Simulation summary

## Sn2Ge3Se5 in C2/m
PET-OMat-S (machine-learned potential) results
volume: 24.8 Å³/atom

## LiSnSr in P63/mmc, biaxially strained by +1% in the (0001) plane
DFT-PBEsol results
lattice constant a: 5.114 Å
lattice constant c: 14.73 Å
density: 4.247 g/cm³
mean distance to the nearest neighbour: 3.114 Å
shortest distance from Li to its first shell of neighbours: 2.963 Å
longest distance from Li to its first shell of neighbours: 2.963 Å

## Al4GaIn7N12 in P3m1
revPBE results
remark: doubtful: it includes the strain energy of another functional's geometry
energy of formation: -0.17 eV/atom

## CdO, free-standing 2D crystal, -1.2% in-plane biaxial strain
DFT-HSE06 results
electron affinity: 3.70 eV